## AmI3 (P6_3/m)
DFT (PBEsol) results
remark: doubtful
density of states N(E) averaged over approximately E_F ± 0.4 eV: 1.609 states/eV per atom
spin polarisation near the Fermi level: 93.34 %

## Pd4CoNi (P4/nmm)
DFT (PBEsol) results
magnetic moment per atom: 0.7 μB/atom